formula & symmetry & method & magnetic moment [μB/atom] \\
\hline
tetragonal GdIn$_4$Pd$_5$ & P4/m, No. 83 & r2SCAN & 0.72 \\